r²SCAN predicts that a neutral Ta vacancy defect (14-fold site) in tetragonal Ta<sub>4</sub>Nb<sub>3</sub>W [P4/mmm] (32-atom supercell) has a density of states within about 0.4 eV of the Fermi level of 1.213 states/eV per atom.